Calculated properties

| formula | space group | system | theory | volume per atom [Å3/atom] |
|---|---|---|---|---|
| TiNbRu4Al2 | R-3m, rhombohedral | (0001) plane strained biaxially by +0.5% | PET-OMat-S (machine-learned potential) | 15 |
| SnCdSeTe | Pm, monoclinic | - | DFT-LDA | 26 |